Simulation summary

Calculations on the gas-phase dissociation SiH2(py)⁺ → SiH2⁺ + pyridine (py: pyridine) with ωB97M-V//ωB97X-D3(BJ) (remark: not checked against measurements) yield an energy change on dissociation at 0 K of 3.83 eV. With r²SCAN on HSE06 geometries, we obtain for a carbon substitutional on oxygen (C(O)) in HfO2 (Pca21, orthorhombic) (charge -1, spin 1/2, on the O site with 4 Hf at a mean 2.18 Å, about C1 symmetry, nucleus: Hf with 6 O at 2.05 to 2.26 Å and 1 C at 2.13 Å, 2.13 Å from the atom with the most spin) (remark: the electron may be partly the host's own) a spin density integrated over the atom's Voronoi cell of 0.002 electrons. With r²SCAN-D4//ωB97X-D3(BJ), we obtain for the electron-attachment-induced fragmentation of vapor-phase CH3CCl3 into CH3CCl2⁻ and neutral Cl (parent molecule: 1,1,1-trichloroethane) (remark: not checked against measurements) a thermochemical onset at 0 K of 1.85 eV. With r²SCAN + dilute-defect thermodynamics, we obtain for interstitial Si in Ru2Si (Pnma) (remark: not checked against measurements; a host atom left its site as it relaxed; may depend on the cell's size) a low-T effective defect formation energy, E_f^eff, for the on-stoichiometry crystal of 3.09 eV. Calculations on an O atom (in CH3O; bonded to C, and to 3 Mo of the surface) of reacted Si(nPr)(OMe)3 (split into C5H13O2Si (on Mo) and CH3O (on Mo)) on clean Mo(110) surface (coverage 0.65 per nm²) with r²SCAN ΔSCF on r²SCAN+rVV10 geometries (remark: not checked against measurements; other products may be lower) yield a core-level O 1s binding-energy shift (relative to O bonded to C and Si in gaseous Si(nPr)(OMe)3, after adding the adsorbate-free surface's work function) of -1.06 eV, an initial-state part of the O 1s shift (relative to O bonded to C and Si in gaseous Si(nPr)(OMe)3, after adding the adsorbate-free surface's work function) of 2.48 eV and a final-state (screening) part of the O 1s shift (relative to O bonded to C and Si in gaseous Si(nPr)(OMe)3, after adding the adsorbate-free surface's work function) of -3.54 eV. With r²SCAN ΔSCF on HSE06 geometries, we obtain for an O atom (bonded to 2 Al at 1.71 to 1.77 Å with an angle of 135°; 3.0 Å into the amorphous Al2O3 from the interface) in a stack of amorphous Al2O3 on the (11-20) surface of ZnO (remark: atoms' shifts narrowly missed their lab check; one small model of the interface; includes this model's interface dipole) an O 1s binding energy shift relative to the average inside the ZnO layer of -0.80 eV. Calculations on a C atom (bonded to 2 H, and to 2 Si of the surface) of intact adsorbed CH2 on Si(100)-p(2×2) (clean, buckled dimers) (coverage 0.85 per nm²) with PBEsol ΔSCF on r²SCAN+rVV10 geometries (remark: not checked against measurements) yield a ΔEB(C 1s) relative to C bound to 4 H in CH4(g) of -2.19 eV. With optB88-vdW//rev-vdW-DF2, we obtain for the reaction Ru(C6H6)(chd)* → Ru(cyclo[CH2CHCHCHCHCH])(C6H6)* + H* on Ru(0001) precovered with 3.8 NH per nm² (1.59 nm² cell, chd: 1,3-cyclohexadiene) (remark: the same calculation in rev-vdW-DF2 missed its lab check on clean surfaces' barriers; any barrier to entering the layer is left out) a transition-state level on the energy profile, with the gas-phase reactant as zero of -0.02 eV.